Relaxed structures from a DFT study of interstitial Zn at the As core of the 90° Shockley partial in AlAs (F-43m)

They can include metastable forms and reference structures, such as a clean host or a free molecule. Learned potentials proposed many of the starting structures, and made any amorphous part.

The defect in the dipole's cell (Al288As288Zn, charge -3, net moment 1 μB), relaxed in r2SCAN:
577
Lattice="19.6482 -19.728 0.0167 22.0094 19.728 -0.0284 0 0 16.0645" pbc="T T T"
As 20.45 -16.847 0.023
Al 22.741 -16.013 0.025
As 15.682 -13.555 0.013
As 22.639 -13.55 0.017
Al 18.005 -12.732 0.016
Al 24.926 -12.683 0.008
As 10.982 -10.28 0.016
As 17.976 -10.267 0.015
As 24.899 -10.236 0.01
Al 20.299 -9.443 0.015
As 20.334 -6.983 0.018
As 27.228 -6.982 0.013
Al 15.702 -6.151 0.007
Al 29.541 -6.186 0.022
Al 8.609 -6.13 0.019
Al 22.656 -6.149 0.016
As 8.518 -3.671 0.025
As 15.828 -3.693 0.005
As 22.775 -3.692 0.022
As 29.592 -3.741 0.024
Al 3.833 -2.865 0.018
Al 18.186 -2.869 0.012
Al 25.104 -2.85 0.012
As 18.532 -0.424 0.003
As 25.417 -0.403 0.014
Al 1.165 0.426 0.042
Al 7.941 0.41 0.047
Al 20.848 0.43 -0.004
As 28.199 2.837 -0.005
As 35.489 2.83 -0.004
As 21.178 2.881 0.009
As 14.394 3.025 -0.007
Al 30.609 3.597 0.001
Al 23.518 3.714 0.008
Al 37.803 3.705 -0.01
Al 16.678 3.768 0.008
As 30.641 6.096 -0.007
As 16.748 6.209 0.004
As 23.628 6.176 0.005
Al 32.98 6.949 -0.013
Al 19.046 7.013 0.005
Al 25.965 6.984 0.006
As 12.149 9.447 -0.008
As 19.065 9.463 -0.001
As 25.997 9.451 0
Al 14.463 10.219 -0.001
Al 21.368 10.286 -0.003
Al 28.328 10.268 -0.001
As 14.446 12.651 0.006
As 21.333 12.742 -0.01
As 28.301 12.738 -0.009
Al 23.639 13.566 -0.01
As 23.536 16.024 -0.015
Al 18.907 16.833 -0.025
Al 31.915 -3.019 0.1
As 3.491 -0.414 0.091
Al 13.952 0.629 0.267
As 32.457 -0.608 0.464
Al 11.637 0.62 1.378
As 34.742 -0.609 1.724
As 12.247 -3.58 1.868
As 10.959 2.946 1.934
As 16.992 -16.843 2.018
Al 19.297 -16.011 2.028
As 19.178 -13.551 2.023
As 26.068 -13.513 2
Al 14.47 -12.771 2.02
Al 21.487 -12.727 2.023
As 14.468 -10.284 2.016
As 21.453 -10.268 2.021
As 28.334 -10.26 2.005
Al 16.803 -9.452 2.023
Al 30.646 -9.49 2.017
Al 9.824 -9.413 2.029
Al 23.76 -9.43 2.022
As 30.631 -7.061 2.027
As 16.84 -6.981 2.029
As 23.789 -6.976 2.023
As 9.836 -6.916 2.024
Al 32.947 -6.337 2.049
Al 19.177 -6.161 2.024
Al 26.103 -6.152 2.021
Al 12.183 -6.066 1.958
As 5.044 -3.674 2.034
As 19.297 -3.699 2.032
As 26.2 -3.698 2.023
Al 35.153 -3.03 1.969
Al 21.635 -2.86 2.019
Al 28.524 -2.893 2.036
Al 14.685 -2.817 1.997
As 21.912 -0.406 2.018
As 28.785 -0.436 1.991
Al 17.515 0.412 2.046
Al 24.244 0.439 1.981
Al 39.382 0.433 1.982
As 31.752 2.801 2.038
As 4.235 2.876 2.012
As 17.755 2.873 2.015
As 24.666 2.884 2.015
Al 34.189 3.567 1.986
Al 20.06 3.71 2.023
Al 27.052 3.674 2.014
Al 6.493 3.768 1.973
Al 13.227 3.807 1.98
As 27.13 6.15 2.013
As 34.145 6.075 1.992
As 13.291 6.242 2.009
As 20.171 6.171 2.015
Al 29.485 6.939 2.017
Al 8.714 7.031 1.967
Al 15.602 6.996 2.013
Al 22.485 7 2.016
As 15.613 9.435 2.012
As 29.512 9.434 2.006
As 22.521 9.463 2.009
Al 17.908 10.264 2.008
Al 24.84 10.287 2.008
As 17.873 12.713 2
As 24.815 12.752 2.003
Al 20.163 13.551 1.997
Al 27.136 13.588 2.004
As 20.061 16.005 1.985
Al 22.343 16.849 1.988
As 22.047 19.306 1.997
As 32.923 -3.931 2.098
Al 7.364 -2.791 2.068
As 15.244 -0.421 2.073
Al 4.674 0.43 2.075
As 7.049 -0.339 2.193
Al 31.09 0.411 2.194
As 11.78 -0.388 3.685
Al 11.193 -2.762 3.937
As 38.187 -0.421 3.914
Al 35.791 0.381 3.863
As 20.453 -16.848 4.035
Al 22.749 -16.016 4.038
As 15.673 -13.577 4.023
As 22.636 -13.557 4.031
Al 17.997 -12.747 4.028
Al 24.933 -12.723 4.024
As 10.985 -10.287 4.031
As 17.971 -10.282 4.027
As 24.893 -10.27 4.027
Al 20.292 -9.455 4.027
Al 27.198 -9.454 4.017
Al 13.308 -9.412 4.017
As 20.326 -6.995 4.027
As 27.2 -7.012 4.03
As 13.326 -6.918 3.999
Al 22.642 -6.157 4.024
Al 29.512 -6.228 4.035
Al 15.683 -6.126 4.035
Al 8.682 -6.017 4.036
As 36.285 -3.756 4.017
As 15.778 -3.659 4.048
As 22.752 -3.7 4.023
As 8.714 -3.499 4.046
Al 3.804 -2.872 4.031
Al 18.159 -2.854 4.039
Al 25.072 -2.863 4.017
As 3.467 -0.418 4.03
As 25.302 -0.403 3.984
Al 1.145 0.424 4.02
Al 14.073 0.396 4.048
Al 27.634 0.413 3.956
As 28.2 2.837 4.046
As 35.449 2.834 3.98
As 14.314 2.87 3.974
As 21.189 2.878 4.03
As 7.564 3.022 4.008
Al 16.615 3.69 4.016
Al 23.527 3.71 4.026
Al 37.786 3.68 3.987
Al 9.862 3.799 3.964
As 16.719 6.148 4.019
As 30.642 6.092 4.045
As 9.856 6.243 3.969
As 23.641 6.177 4.022
Al 32.984 6.942 4.007
Al 12.154 7.033 4.012
Al 19.021 6.981 4.022
Al 25.977 6.994 4.02
As 19.05 9.439 4.017
As 12.149 9.465 4.016
As 26.02 9.47 4.013
Al 14.468 10.216 4.027
Al 21.355 10.273 4.016
Al 28.354 10.307 4.01
As 14.453 12.642 4.039
As 21.319 12.732 4.009
As 28.362 12.798 4.005
Al 16.721 13.521 4.01
Al 23.624 13.559 4.007
As 23.513 16.017 4
Al 18.889 16.852 3.976
As 29.537 -3.793 4.056
Al 31.84 -3.007 4.085
As 18.518 -0.409 4.103
Al 20.851 0.426 4.061
Al 30.632 3.595 4.07
As 31.984 -0.594 4.157
Al 8.058 0.626 4.284
Al 10.37 0.616 5.397
As 10.978 2.95 5.949
As 16.958 -16.857 6.03
Al 19.272 -16.033 6.038
As 19.161 -13.57 6.04
As 26.065 -13.512 6.046
Al 14.511 -12.734 6.035
Al 21.472 -12.748 6.039
As 14.486 -10.259 6.022
As 21.43 -10.29 6.038
As 28.338 -10.258 6.025
Al 23.735 -9.462 6.031
Al 30.648 -9.471 6.039
Al 9.825 -9.419 6.04
Al 16.817 -9.444 6.034
As 16.854 -6.981 6.03
As 23.736 -7.018 6.038
As 30.64 -7.039 6.045
As 9.836 -6.921 6.041
Al 19.188 -6.162 6.037
Al 26.043 -6.225 6.037
Al 12.18 -6.069 6.028
As 26.062 -3.796 6.045
As 5.018 -3.706 6.027
As 19.312 -3.705 6.035
As 12.237 -3.579 6.03
Al 28.352 -3.027 6.05
Al 21.65 -2.867 6.04
Al 35.16 -2.926 6.038
Al 7.326 -2.81 6.036
As 28.235 -0.614 6.037
As 35.143 -0.461 6.019
As 21.972 -0.419 6.049
Al 24.294 0.432 6.044
Al 39.3 0.411 5.973
As 4.222 2.881 6.035
As 17.73 2.867 6.032
As 24.663 2.881 6.04
Al 13.264 3.743 5.991
Al 20.049 3.696 6.034
Al 27.03 3.683 6.044
Al 34.287 3.681 6.032
Al 6.49 3.767 6.04
As 13.287 6.194 6.008
As 20.166 6.16 6.029
As 27.125 6.157 6.032
As 34.199 6.153 6.016
Al 8.716 7.028 5.987
Al 15.594 6.979 6.027
Al 22.482 6.989 6.029
Al 29.473 6.963 6.037
As 15.613 9.42 6.033
As 29.507 9.45 6.023
As 22.517 9.452 6.022
Al 17.904 10.265 6.023
Al 24.836 10.274 6.02
As 17.87 12.716 6.021
As 24.805 12.736 6.012
Al 20.156 13.566 6.011
Al 27.124 13.565 6.008
As 20.047 16.025 5.997
Al 22.333 16.862 6.003
As 22.023 19.321 5.991
Al 32.952 -6.28 6.055
As 32.936 -3.858 6.071
Al 14.645 -2.794 6.076
Zn 30.513 -0.51 6.12
As 6.765 -0.409 6.11
Al 4.496 0.419 6.071
Al 17.34 0.421 6.097
Al 32.924 0.466 6.122
As 31.963 2.802 6.059
As 14.957 -0.345 6.202
As 10.226 -0.403 7.688
Al 10.832 -2.786 7.944
As 20.437 -16.853 8.05
As 15.681 -13.564 8.048
As 22.631 -13.56 8.048
Al 24.918 -12.695 8.041
As 17.97 -10.273 8.048
As 24.886 -10.251 8.042
Al 20.292 -9.451 8.049
Al 27.197 -9.451 8.035
Al 13.315 -9.441 8.036
As 13.355 -6.963 8.014
As 27.198 -7.011 8.043
Al 15.704 -6.152 8.042
As 29.536 -3.791 8.044
As 15.831 -3.694 8.04
As 36.287 -3.749 8.05
Al 3.824 -2.862 8.044
As 18.547 -0.428 8.046
As 38.322 -0.422 8.041
As 28.201 2.827 8.036
As 35.485 2.82 8.035
As 7.629 2.886 8.02
As 21.183 2.874 8.046
As 14.396 3.024 8.026
Al 37.792 3.692 8.027
Al 9.88 3.784 7.962
Al 16.68 3.766 8.042
As 30.644 6.077 8.027
As 9.852 6.228 7.991
As 16.75 6.207 8.04
As 23.631 6.167 8.04
Al 32.983 6.939 8.033
Al 12.157 7.01 8.016
Al 19.046 7.013 8.036
Al 25.967 6.977 8.043
As 12.15 9.449 8.023
As 25.998 9.446 8.033
As 19.065 9.464 8.031
Al 14.462 10.229 8.036
Al 21.366 10.29 8.027
Al 28.328 10.266 8.035
As 14.444 12.661 8.046
As 21.328 12.747 8.018
As 28.301 12.736 8.024
Al 16.718 13.535 8.029
Al 23.634 13.57 8.019
As 23.527 16.028 8.009
Al 18.897 16.848 8.019
Al 22.731 -16.021 8.054
Al 18.001 -12.739 8.051
As 10.982 -10.287 8.052
As 20.319 -6.991 8.053
Al 22.638 -6.16 8.054
Al 29.508 -6.223 8.053
Al 8.609 -6.131 8.051
As 8.518 -3.672 8.056
As 22.74 -3.703 8.064
Al 31.843 -3.012 8.071
Al 18.191 -2.871 8.051
Al 25.061 -2.866 8.07
As 31.965 -0.603 8.054
As 3.468 -0.413 8.11
As 25.291 -0.407 8.106
Al 1.132 0.419 8.051
Al 7.939 0.409 8.077
Al 20.869 0.422 8.051
Al 27.627 0.4 8.128
Al 30.635 3.572 8.052
Al 23.522 3.702 8.053
Al 35.979 0.358 8.158
Al 13.955 0.627 8.297
Al 11.637 0.62 9.406
As 12.247 -3.581 9.9
As 26.068 -13.513 10.032
As 28.339 -10.257 10.039
Al 30.652 -9.479 10.048
Al 12.183 -6.068 9.991
Al 14.685 -2.818 10.03
As 34.716 -0.458 10.043
Al 39.406 0.427 10.039
As 4.232 2.875 10.041
As 10.96 2.947 9.965
As 17.756 2.871 10.049
Al 34.217 3.543 10.043
Al 6.491 3.767 10.004
Al 13.227 3.81 10.011
As 34.152 6.061 10.033
As 13.291 6.245 10.041
As 20.172 6.169 10.045
Al 8.716 7.033 10
Al 15.6 7.002 10.046
Al 22.485 7 10.046
As 15.611 9.443 10.048
As 29.514 9.426 10.039
As 22.521 9.463 10.037
Al 17.906 10.27 10.039
Al 24.839 10.289 10.038
As 17.873 12.718 10.033
As 24.814 12.754 10.03
Al 20.162 13.556 10.029
Al 27.134 13.59 10.033
As 20.064 16.007 10.021
Al 22.344 16.849 10.021
As 22.067 19.306 10.034
As 16.989 -16.847 10.058
Al 19.29 -16.015 10.061
As 19.179 -13.554 10.056
Al 14.471 -12.774 10.056
Al 21.486 -12.73 10.056
As 14.47 -10.286 10.05
As 21.45 -10.271 10.054
Al 16.803 -9.452 10.058
Al 9.824 -9.417 10.063
Al 23.757 -9.434 10.055
As 16.841 -6.981 10.065
As 23.783 -6.98 10.057
As 30.64 -7.05 10.054
As 9.836 -6.918 10.056
Al 32.943 -6.259 10.065
Al 19.178 -6.161 10.064
Al 26.096 -6.158 10.053
As 32.937 -3.842 10.081
As 5.04 -3.671 10.06
As 19.298 -3.699 10.076
As 26.191 -3.704 10.061
Al 21.637 -2.861 10.078
Al 28.512 -2.893 10.064
Al 7.361 -2.79 10.096
Al 35.161 -2.839 10.051
As 15.244 -0.422 10.106
As 21.917 -0.407 10.097
As 28.787 -0.441 10.081
Al 4.664 0.429 10.095
Al 17.516 0.411 10.081
Al 24.252 0.434 10.12
Al 31.151 0.367 10.093
As 31.781 2.771 10.078
As 24.67 2.88 10.064
Al 20.061 3.708 10.056
Al 27.059 3.665 10.068
As 27.133 6.143 10.05
Al 29.49 6.927 10.054
As 7.042 -0.338 10.219
As 11.776 -0.388 11.713
Al 35.96 0.365 11.91
Al 13.307 -9.413 12.049
As 13.325 -6.919 12.032
As 36.299 -3.749 12.038
Al 11.19 -2.762 11.967
As 38.314 -0.417 12.036
As 35.491 2.828 12.039
As 14.312 2.871 12.005
As 7.563 3.024 12.039
Al 16.612 3.692 12.046
Al 37.796 3.698 12.03
Al 9.862 3.802 11.995
As 16.718 6.15 12.048
As 9.858 6.246 12.002
Al 32.987 6.937 12.04
Al 12.155 7.04 12.044
Al 19.021 6.981 12.049
As 19.053 9.436 12.042
As 12.15 9.474 12.049
As 26.02 9.474 12.043
Al 21.356 10.273 12.044
Al 28.354 10.308 12.039
As 21.323 12.73 12.037
As 28.361 12.799 12.034
Al 16.723 13.537 12.039
Al 23.627 13.559 12.037
As 23.519 16.016 12.031
Al 18.907 16.854 12.026
As 20.454 -16.846 12.068
Al 22.75 -16.014 12.069
As 15.687 -13.562 12.059
As 22.638 -13.556 12.063
Al 18.006 -12.735 12.062
Al 24.934 -12.721 12.056
As 10.986 -10.29 12.064
As 17.98 -10.272 12.061
As 24.894 -10.269 12.059
Al 27.197 -9.453 12.05
Al 20.301 -9.446 12.062
As 20.339 -6.987 12.064
As 27.198 -7.015 12.06
Al 29.507 -6.239 12.061
Al 15.682 -6.126 12.07
Al 22.659 -6.147 12.066
Al 8.681 -6.016 12.066
As 29.52 -3.819 12.076
As 15.776 -3.659 12.083
As 22.784 -3.692 12.07
As 8.712 -3.497 12.075
Al 31.811 -3.045 12.09
Al 3.808 -2.872 12.062
Al 18.155 -2.854 12.079
Al 25.112 -2.853 12.079
As 3.482 -0.417 12.063
As 18.507 -0.408 12.145
As 25.428 -0.407 12.085
Al 1.166 0.428 12.054
Al 14.067 0.397 12.078
Al 20.836 0.431 12.114
As 28.209 2.822 12.087
As 21.187 2.882 12.066
Al 30.627 3.565 12.106
Al 23.526 3.718 12.066
As 30.651 6.073 12.077
As 23.639 6.184 12.054
Al 25.976 6.999 12.05
Al 14.463 10.246 12.053
As 14.445 12.679 12.057
As 31.788 -0.638 12.201
Al 27.816 0.351 12.169
Al 8.054 0.626 12.313
Al 10.368 0.616 13.427
Al 35.161 -2.909 14.034
As 34.969 -0.447 13.958
Al 39.402 0.43 14.034
As 10.977 2.95 13.98
Al 13.262 3.744 14.022
Al 34.28 3.655 14.048
As 34.193 6.137 14.049
As 13.286 6.196 14.039
Al 8.718 7.032 14.02
Al 17.908 10.254 14.049
As 17.881 12.7 14.036
As 24.806 12.738 14.044
Al 20.166 13.555 14.044
Al 27.125 13.566 14.039
As 20.07 16.011 14.033
Al 22.352 16.857 14.042
As 16.981 -16.846 14.072
Al 19.289 -16.017 14.076
As 19.176 -13.554 14.073
As 26.067 -13.509 14.079
Al 14.504 -12.736 14.063
Al 21.486 -12.73 14.072
As 14.485 -10.259 14.054
As 21.451 -10.27 14.071
As 28.342 -10.253 14.058
Al 30.651 -9.464 14.073
Al 9.824 -9.416 14.068
Al 16.818 -9.443 14.066
Al 23.758 -9.431 14.064
As 16.858 -6.979 14.063
As 23.788 -6.978 14.072
As 30.645 -7.031 14.077
As 9.834 -6.919 14.071
Al 32.953 -6.261 14.088
Al 19.193 -6.158 14.07
Al 26.102 -6.156 14.071
Al 12.178 -6.068 14.059
As 32.931 -3.833 14.105
As 5.02 -3.705 14.06
As 19.32 -3.702 14.069
As 26.205 -3.711 14.082
As 12.232 -3.579 14.061
Al 21.662 -2.861 14.074
Al 7.328 -2.81 14.068
Al 14.638 -2.794 14.108
Al 28.511 -2.84 14.078
As 29.057 -0.48 14.083
As 6.769 -0.408 14.144
As 21.988 -0.412 14.083
Al 4.502 0.422 14.107
Al 17.32 0.426 14.128
Al 24.321 0.428 14.077
As 31.943 2.78 14.111
As 4.224 2.883 14.068
As 17.726 2.87 14.063
As 24.666 2.886 14.071
Al 20.044 3.703 14.065
Al 27.037 3.693 14.066
Al 6.492 3.77 14.073
As 20.163 6.166 14.06
As 27.125 6.166 14.061
Al 15.592 6.984 14.054
Al 22.48 6.995 14.059
Al 29.475 6.964 14.058
As 15.61 9.427 14.054
As 22.517 9.457 14.053
As 29.507 9.452 14.051
Al 24.836 10.276 14.051
As 22.092 19.32 14.05
As 14.942 -0.344 14.234
Al 32.641 0.375 14.218
As 10.228 -0.402 15.721
As 13.355 -6.961 16.046
As 36.304 -3.789 16.026
Al 10.832 -2.785 15.977
As 38.321 -0.43 16.043
Al 27.8 0.368 15.974
Al 36.002 0.387 15.953
Al 9.88 3.783 15.994
As 9.853 6.226 16.023
Al 12.157 7.008 16.049
Al 16.729 13.498 16.041
Al 13.314 -9.438 16.066
Al 27.209 -9.429 16.065
As 7.629 2.886 16.053
